Calculated properties

PBE+D3(BJ) predicts that wurtzite-derived ZnSiN₂(100) surface (7.9 Å film) (remark: doubtful: it includes the strain energy of another functional's geometry) has a γ_surf of 2.2 J/m2.
PET-OMAD-S (machine-learned potential) gives the (100) surface of CsZr2As2 [I4/mmm] (6.8 Å film) a γ_surf of 1.0 J/m2.
GGA-PBEsol gives the (11-20) surface of SrCa3O4 [R-3m] (3.4 Å film) a γ_surf of 1.1 J/m2.
GGA-PBEsol predicts that orthorhombic Y₃Ru(010) surface [#62] (9.1 Å film) has a γ_surf of 1.1 J/m2.